Computed values

Q: What does r2SCAN give for SrAg2In (space group P63/mmc)?
A: The ε′(633 nm) is -4.3 and the imaginary part of the dielectric function at 633 nm is 5.8.